First-principles data

GaSBr, 2D sheet; HSE06; ionization energy 6.85 eV
germanium selenide (GeSe), 2D sheet; r2SCAN (remark: doubtful: it relaxed to a cell whose proportions differ from the given one's by over 8%); ionization energy 5.13 eV
InTe, sheet; revPBE+SOC; ionization energy 5.19 eV
ordered W0.5Mo0.5STe, 2D sheet; MS2 (remark: doubtful); ionization energy 5.22 eV
BiSbSeTe2, 2D sheet, +1.5% biaxial strain in its plane; r2SCAN+D3(BJ) (remark: doubtful); ionization energy 5.27 eV
ordered W0.75Mo0.25Se2, 2D sheet, on the lattice of W3MoS8; PW91; ionization energy 5.06 eV
TiPbCl3I3, 2D sheet, +0.8% biaxial strain in its plane; PBEsol; ionization energy 6.42 eV
Sn2GeMgO4, 2D sheet; r2SCAN (remark: doubtful); ionization energy 4.81 eV
Ga2In4Se5S, 2D sheet, +1.5% biaxial strain in its plane; PBE (remark: doubtful); ionization energy 5.91 eV
ordered GaSe0.5S0.5, 2D sheet, -2% biaxial strain in its plane; HSE03 (remark: doubtful); ionization energy 6.40 eV
ordered Cd0.5Hg0.5I2, 2D sheet; LDA; ionization energy 6.22 eV
cadmium iodide (CdI2), 2D sheet; HSE06@PBE; ionization energy 6.84 eV
In2ScSbSe2Te4, sheet; HSE06 (remark: doubtful); ionization energy 5.76 eV
GeSSe, 2D sheet, on the lattice of SnSSe; LDA (remark: doubtful); ionization energy 6.83 eV
TlBr, sheet, +0.8% biaxial strain in its plane; HSE06@PBE; ionization energy 6.14 eV
germanium monosulfide (GeS), 2D sheet, +1.5% biaxial strain in its plane; PBE+D3(BJ); ionization energy 5.01 eV